Within transition-state theory on rev-vdW-DF2//r²SCAN+rVV10, the reaction HfI4 → HfI3* + I* at a full inhibitor layer of butanethiol (bound by BuSH → C4H9S* + ½ H2; 6.1 per nm²), less one molecule per cell, on clean Cu(111) (1.48 nm² cell, gas at 10 Pa) (remark: not checked against measurements; from a constrained structure, not a true saddle; includes a rearrangement of the surface; the inhibitors move aside, over an unknown barrier; the top may be a constrained point on the way into the layer; with estimated vibrations) is found to have a log10 of the rate constant from the adsorbed state in s⁻¹ at 250 °C of -0.6.
Within DD-r²SCAN + one-dimensional multiphonon theory with HSE06 coupling, a Mn_Ga-V_Ga pair in wurtzite gallium mononitride (net spin 3 μB at charge -2 and 4 μB at charge -3) (remark: such values missed their lab check badly, and real capture can be far faster) is found to have a direct multiphonon-emission cross section for conduction-band electron capture at 300 K, q = -2 of 9.3e-20 cm².
the Rh(CO)2⁻ + Cl dissociation channel of electron attachment to an isolated RhCl(CO)2 molecule was studied in ωB97M-V//ωB97X-D3(BJ) (remark: not checked against measurements), where its reaction threshold energy from thermochemistry at 0 K equals 1.86 eV.
InGaZnO4 (R3m) doped with aluminum to 4.9×10²⁰ atoms/cm³ (4% of the zinc sites) (crystal with Ga and Zn in separate layers, periodic array of neutral dopants, at the undoped r2SCAN lattice, no spin-orbit coupling) was studied in TASK on r²SCAN geometries (remark: the same calculation in HSE06 missed its lab check), where its absorption-edge blueshift of the pristine host in the rigid-band approximation (RBA) at equivalent electron doping equals 0.721 eV, its optical effective mass for the same electron doping modeled by a rigid Fermi-level shift in the undoped host equals 0.369 m_0 and its rigid-band unscreened plasma energy of the pristine host at equal electron density equals 1.35 eV.
Within r2SCAN meta-GGA, a free-standing 0.78 nm thick (111) film of RuAl (Pm-3m) (9 atomic layers, both faces Al-terminated, with 6.5 F atoms/nm² adsorbed in an ordered layer on the top face, 300 K, current along [1-21]) (remark: not checked against measurements) is found to have a Sharvin conductance per unit width with E_F shifted by -0.2 eV of 6.34 G₀/nm, a Sharvin conductance per unit width with E_F shifted by -0.1 eV of 5.52 G₀/nm, a Sharvin conductance per unit width with E_F shifted by +0.1 eV of 6.08 G₀/nm and a Sharvin conductance per unit width with E_F shifted by +0.2 eV of 5.95 G₀/nm.
An H atom (neighbours Zn at 1.67 Å (which has 3 O), In at 2.12 Å (4 O); nearest O at 2.61 and 2.64 Å) at interstitial H (charge -1; as H on metal; nearest metals Zn at 1.7 Å, In at 2.1 Å, Zn at 2.9 Å, In at 2.9 Å and Ga at 3.3 Å) in amorphous InGaZnO4 of low density (4.75 g/cm³) was studied in r2SCAN meta-GGA (remark: such values missed their lab check, which had only other elements; a learned potential made the glass; usually not the lowest form at this charge), where its ²H C_Q equals 0.046 MHz and its η_Q equals 0.33.
Within B2GP-PLYP-D3(BJ)//ωB97X-D3(BJ), the gas-phase negative-ion formation process ScF + e⁻ → F⁻ + Sc (remark: not checked against measurements) is found to have a reaction threshold energy from thermochemistry at 0 K of 2.77 eV.
Within HSE06+rVV10 on r²SCAN+rVV10 geometries, one K atom on free-standing monolayer 1H-MoSe2 with one Mo vacancy (where it lands, in a periodic sheet of 80 atoms) is found to have an ε_HOMO relative to E_vac on the atom's side of -4.62 eV and a lowest unoccupied molecular orbital (LUMO) energy with respect to the vacuum on the atom's side of the sheet of -3.87 eV.
A Ta atom (bonded to 1 O at 2.21 Å, 5 N at 2.22 to 2.32 Å and 1 Ta at 2.78 Å; in the electrode's outer plane) in a stack of metal-insulator-metal stack (monoclinic HfO2(001), TaN(001) electrodes) was studied in r2SCAN meta-GGA (remark: one small model of the interface; the stack has a lower, rebuilt form), where its tantalum net charge from Bader partitioning of the ground-state density equals 1.88 e.
Within optB88-vdW//rev-vdW-DF2, CH3CH2CH2 adsorbed on Si-terminated hexagonal MoSi2(10-11) (remark: the same calculation in rev-vdW-DF2 missed its lab check) is found to have a formation energy referenced to gas-phase CH4 and H2 of 1.13 eV.
an isolated Fe⁰–I⁰ atom pair (lowest electronic state found, spin-unrestricted) was studied in scalar-relativistic r²SCAN, where its number of spin-up minus spin-down electrons with the atoms 2.2 Å apart equals 3.
The band of the O-H stretch of hydrogen-bonded OH bonded to two Hf (one mode per cell) at the reacting site before the step O-H* + ZnEt2 → O-ZnEt* + C2H6 on OH-covered monoclinic HfO2(-111) (2.3 terminal OH nm⁻², 2.3 bridging OH nm⁻²) (1.3 nm² cell) was studied in r²SCAN+rVV10 (remark: not checked against measurements), where its out-of-plane IR intensity per cell equals 38 km/mol.
SiCl3OCH(CH2N(CH3)2)(CH3) adsorbed on Ni-terminated δ-Ni2Si(100) (axes b < a < c) was studied in detailed balance with unit sticking on rev-vdW-DF2 (remark: this method missed its lab check on binding energies), where its log10 k_des(200 °C) in s⁻¹ equals 1.1, its log10 k_des(300 °C) in s⁻¹ equals 4.1 and its log10 k_des(400 °C) in s⁻¹ equals 6.2.
Within PBE0-D3(BJ) on r²SCAN+rVV10 geometries, the reaction Si-H + CH3OH → Si-OCH3 + H2 of one molecule with one Si-H bond in hydrogenated amorphous SiCN with 39 atomic percent hydrogen (simulated as Si36N22C28H54) (at one 1.49 Å bond picked for a low product, with the attacked Si bonded to 1 H, 1 N and 2 C, and the leaving H to 1 Si) (remark: the same calculation in r2SCAN+rVV10 missed its lab check on reaction energies; the glass is a bond-switching model) is found to have a reaction energy (relative to the gas-phase molecule and pristine glass, by-product in the gas phase, negative if exothermic) of -1.11 eV.
electron-induced heterolytic cleavage of gas-phase Ag(PF3) into the Ag cation and the PF3 anion was studied in B2GP-PLYP-D3(BJ)//ωB97X-D3(BJ) (remark: not checked against measurements), where its reaction threshold energy from thermochemistry at 0 K equals 7.99 eV.
Within r²SCAN-D4//ωB97X-D3(BJ), the EI fragmentation NbCl5(PH3) + e⁻ → [PH3]⁺ + NbCl5 + 2e⁻ (gas phase) (remark: not checked against measurements) is found to have a reaction threshold energy from thermochemistry at 0 K of 10.20 eV.
An ordered monolayer of the thiol C12H26S (R-SH → RS* + H*, R = dodecyl, H* on a surface anion) on bare rutile TiO2(110) (2.61 molecules per nm², 1 per cell) was studied in BEEF-vdW on rev-vdW-DF2 geometries (remark: this kind of calculation missed its lab check; sensitive to the slab's thickness; such changes were mostly too negative), where its ΔWF upon coating (vacuum-level offset, band bending not included) equals -0.68 eV.
Within r²SCAN + Boltzmann transport with a constant mean free path, Zr5AlSn3 (P63/mcm) (r2SCAN structure) (remark: not checked against measurements) is found to have a transverse orbital magnetoresistance Δρ/ρ at Bλ = 100 T nm (averaged over three axes) of 4.5 %, a transverse orbital magnetoresistance Δρ/ρ at Bλ = 1000 T nm (averaged over three axes) of 89 %, an orbital Δρ_∥/ρ_0 averaged over three axes at Bℓ = 100 T·nm of 1.9 % and an orbital Δρ_∥/ρ_0 averaged over three axes at Bℓ = 1000 T·nm of 27 %.
iPrOH adsorbed on amorphous SiO2 with 4.1 OH per nm² (coverage 0.69 per nm², intact) was studied in r²SCAN+rVV10 (remark: one small patch, and a learned potential made the glass; the surface is metastable, as it has a lower form), where its deformation energy of the substrate equals 0.10 eV, its adsorbate distortion energy equals 0.01 eV, its interaction energy of the strained adsorbate and surface in the distortion/interaction analysis equals -1.20 eV and its nonlocal dispersion contribution to the adsorption energy equals -0.29 eV.
adsorbed layer of O atoms on Ir(211) (1.09 nm² cell) was studied in rev-vdW-DF2 (remark: the surface itself rearranges), where its average formation energy per adsorbate at a coverage of 18.3 nm⁻², relative to gas-phase O2 equals -1.27 eV.
Within rev-vdW-DF2, CNH2 on a C54 TiSi2(131) surface terminated by both Si and Ti atoms (indexed with a < b < c) (remark: this method missed its lab check) is found to have an E_f [CH4(g)/NH3(g)/H2(g) reference] of 0.81 eV.
A Zn atom (bonded to 4 O at 1.95 to 2.17 Å) in amorphous In-Ga-Zn oxide (In:Ga:Zn = 5:1:3) (defect-free, quenched sample 4) was studied in HSE06 on r²SCAN geometries (remark: such values missed their lab check; a learned potential made the glass), where its ⁶⁷Zn C_Q equals 29.7 MHz.
Within detailed balance with unit sticking on optB88-vdW//rev-vdW-DF2, CO2/Ru(0001) (remark: the same calculation in rev-vdW-DF2 missed its lab check on binding energies) is found to have a log10 k_des(200 °C) in s⁻¹ of 11.4, a log10 k_des(300 °C) in s⁻¹ of 12.2 and a log10 k_des(400 °C) in s⁻¹ of 12.8.
An O atom (bonded to 1 In and 2 Zn; 3.75 Å from the defect) at interstitial H (charge -1; as a hydroxyl; nearest metals In at 2.5 Å, Zn at 2.5 Å, In at 2.6 Å, In at 2.6 Å and Zn at 2.7 Å) in amorphous multicomponent oxide with In, Ga and Zn cations in a mole ratio of 2:1:1 was studied in r2SCAN meta-GGA (remark: not checked against measurements; a learned potential made the glass; metals trap two of the electrons, and in HSE06 such forms are almost never as stable as charge +1; without the cell's charged background, about 0.2 eV higher per unit of positive charge; with the core hole its sign may differ), where its initial-state O 1s core-level binding energy shift relative to the O average in the defect-free film equals -0.46 eV and its initial-state ΔBE(O 1s) vs. the same atom without the defect equals 0.03 eV.
Within r²SCAN-D4//ωB97X-D3(BJ), an intermediate in the insertion channel leading to Hf(SiH2F)F3 in the gas-phase HfF4 + SiH2 reaction (singlet, with both the old and the new bonds) (remark: not checked against measurements) is found to have a relative enthalpy at 298 K (vs. separated reactants) of -124.2 kJ/mol.
Within B3LYP-D4/C-PCM with no outer waters, aqueous [Ba(HPO4)(H2O)8] (capped square antiprismatic, singlet, ligand bound by 1 phosphoryl O, protonated at phosphoryl O; ligand, in any protonation state: phosphate) is found to have a bond length from Ba to the ligand's phosphoryl O of 2.780 Å, a min. Ba–water bond length of 2.828 Å and a greatest barium–oxygen bond length to an aqua ligand of 2.957 Å.
Within rev-vdW-DF2, Cl adatom on a freestanding 2H-WSe2 monolayer (remark: its spin or shape changed in this method; such values missed their lab check) is found to have a (0/+1) level relative to the valence band maximum of -0.35 eV, a (0/+1) level's depth below the conduction band minimum of 1.95 eV, a vacuum-aligned ε(+1/0) of -5.66 eV, a (−1/0) level relative to the valence band maximum of 0.51 eV, a (−1/0) level's depth below the conduction band minimum of 1.09 eV and a vacuum-aligned ε(0/-1) of -4.80 eV.
Within r²SCAN+rVV10, one Re atom on free-standing graphene with a four-atom vacancy (one C plus its three nearest neighbours removed) whose 6 rim atoms each carry one H (at the transition state for passing through) is found to have a deformation energy of the sheet of 7.60 eV.
Within r2SCAN meta-GGA, a vacancy of N next to a vacancy of Si in beta-Si3N4 (P63/m) (in its lowest form at each charge) (remark: the supercell may bias an open shell's anisotropy; not checked against measurements) is found to have a slope of the defect formation energy versus biaxial strain in the (001) plane (tensile positive) for charge state 0 of -172 meV/%, a minimum ∂E_form/∂ε over orientations, uniaxial tension along [100] with lateral relaxation, charge state 0 of -117 meV/% and a dE_f/dε for uniaxial stress ∥ [100] (ε > 0 in tension, q = 0, max. over orientations) of -1 meV/%.
Within r2SCAN meta-GGA, the point defect Mn_Co in Co (cobalt metal) (Fm-3m) (108-site supercell) is found to have a Mn site moment, m(Mn) of 3.44 μB.
Within RPBE//rev-vdW-DF2, the dissociation of adsorbed CH3NH2 into adsorbed CH3 and adsorbed NH2 on the Ru/Si-terminated (110) surface of CsCl-type RuSi (remark: not checked against measurements) is found to have an energy change of the surface reaction, each species adsorbed on its own of 0.56 eV.
A Ga atom (bonded to 5 O; 3.93 Å from the defect) at interstitial H (charge +1; as a hydroxyl; nearest metals In at 2.5 Å, Ga at 2.5 Å, In at 2.6 Å, Ga at 3.0 Å and Ga at 3.0 Å) in amorphous multicomponent oxide with In, Ga and Zn cations in a mole ratio of 1:2:1 was studied in r2SCAN meta-GGA (remark: not checked against measurements; a learned potential made the glass; includes a lasting rearrangement of the glass; without the cell's charged background, about 0.2 eV higher per unit of positive charge; with the core hole its sign may differ), where its initial-state Ga 1s core-level binding energy shift relative to the Ga average in the defect-free film equals 0.22 eV and its initial-state ΔBE(Ga 1s) vs. the same atom without the defect equals -0.01 eV.